SevenNet-l3i5 (machine-learned potential) run on Ge₂Si (space group Fm3̄m, No. 225) finished: lowest optical-branch frequency at the BZ center (negative for an imaginary mode) = 32.75 cm^-1
PET-MAD-S 1.6 (machine-learned potential) run on ZrN (space group P6₃/mmc, No. 194), -1% biaxial strain in the (11-20) plane finished: lowest optical-branch frequency at the BZ center (negative for an imaginary mode) = 173.3 cm^-1
GFN1-xTB (tight binding) run on Ti3CN2 (space group P-3m1) finished: lowest optical-branch frequency at the BZ center (negative for an imaginary mode) = 120.4 cm^-1
PET-OMat-S (machine-learned potential) run on NbVCN (space group P3m1, No. 156) finished: lowest optical-branch frequency at the BZ center (negative for an imaginary mode) = 185.8 cm^-1